crystal & symmetry & system & method & free-carrier plasma energy [eV] \\
\hline
Tb$_2$PS & R$\bar{3}$m & - & r2SCAN, from the optical spectrum & 5.29 \\
AlLa$_2$I$_3$ & P$\bar{3}$m1 & wavelength: 555, thickness: 200 & PBEsol, from the optical spectrum & 2.53 \\
RhSm$_2$Ca$_5$ & R$\bar{3}$m & wavelength: 633, thickness: 10 & PBEsol, from the optical spectrum & 2.83 \\
In$_4$Se$_2$S$_3$ & C2/m & - & r2SCAN+rVV10, from the optical spectrum & 3.67 \\
ThLaBaTe$_3$ & P3m1 & wavelength: 633, thickness: 10 & r2SCAN, from the optical spectrum & 3.21 \\
Hf$_3$MgCN$_3$ & Pm$\bar{3}$m & - & r2SCAN, from the optical spectrum & 4.88 \\
Bi$_3$ZrN & P2/m & wavelength: 633, thickness: 10 & r2SCAN, from the optical spectrum & 2.84 \\
Hg2Ga3 & I-43d & - & r2SCAN, from the optical spectrum & 4.26 \\
Al$_2$Mo & P6$_2$22 & - & r2SCAN, from the optical spectrum & 2.57 \\
KNaAu4 & F-43m & - & r2SCAN, from the optical spectrum & 5.30 \\
Hf$_6$Sc$_8$ZnN$_{15}$ & C2/m & - & r2SCAN, from the optical spectrum & 4.73 \\
Cu$_2$SCl & Pmn2$_1$ & - & r2SCAN, from the optical spectrum & 2.66 \\